DFT results

When C3H3IN2O3 [P21/m] (at 1.5 GPa) is calculated with HSE06+D3(BJ), the calculated smallest direct gap is 3.670 eV.

When Cs2PdHg2Cl8 [C2/m] is calculated with DD-r2SCANH, the calculated smallest direct gap is 4.904 eV.

When In5AlP4Sb2 [Pm] is calculated with r2SCANh, the calculated smallest direct gap is 0.562 eV.

When NbVRh6 [P-6m2] (lattice parameters set to NbVNi6 values) is calculated with DFT-PBEsol, the mean nearest-neighbor separation is 2.489 Å and the avg. NN distance at the Rh site (12 neighbors) is 2.522 Å.

We ran HSEsol on BaAu4Bi4 [I4/m] and found that its calculated Eg is 0.00 eV.

We ran DD-r2SCANH on Pb2ZrO2Se2 [I4/mmm] (+3% uniaxial strain along [110]) and found that its calculated Eg is 1.94 eV.

We ran DFT-r2SCAN on CsNa2Au3Sb2 [R-3m] and found that its directionally averaged hole effective mass (harmonic mean) is 0.164 m_e and its median of the optical transition energies is 2.267 eV.

We ran DFT-PBEsol on TiNbNi2Al4 [Pmm2] and found that its N(E) within ~0.2 eV of EF is 0.704 states/eV per atom, its isotropic shear modulus μ (Hill approximation) is 49.31 GPa, its Young's modulus (Voigt–Reuss–Hill average) is 132.7 GPa, its VRH Poisson's ratio is 0.345, its speed of sound (longitudinal, polycrystalline) is 6.242 km/s and its aggregate shear-wave velocity VS is 3.036 km/s.

We ran DFT-r2SCAN on Rh2Pt3Cu2 [R3m] and found that its mean atomic volume is 14.0 Å³/atom.

When Cd3Zn2S2Te3 [Imm2] is calculated with r2SCAN+SOC (remark: doubtful: it includes the strain energy of another functional's geometry), the E_f is -0.64 eV/atom.

When Mg2ZnBN3 [P63/mmc] (-2.25% biaxial strain in the (0001) plane) is calculated with DFT-HSE06, the calculated smallest direct gap is 2.194 eV, the directionally averaged hole effective mass (harmonic mean) is 0.508 m_e, the E_strained − E_unstrained is 10.69 meV per atom and the average of the two in-plane principal stresses (tension taken as positive) is -6.497 GPa.

We ran HSE06+D3 on HfZrSeO5 [Pm] (-0.5% [010] uniaxial strain) and found that its longest Hf bond length in the first coordination shell is 2.195 Å and its average transverse strain is 0.229 %.

When LaRu12 [I4/mmm] (lattice parameters set to LaFe12 values) is calculated with DFT-HSE06, the N(E) within ~0.4 eV of EF is 0.804 states/eV per atom.

When Ir5Si3 [Cmmm] is calculated with DFT-PBEsol, the calculated Eg is 0.00 eV.

When Ge-III is calculated with DFT-HSE06, the calculated smallest direct gap is 1.018 eV.

We ran DFT-r2SCAN on La2NiGaO6 [C2/m] (moments aligned ferromagnetically) and found that its total magnetic moment per atom is 0.10 μB/atom.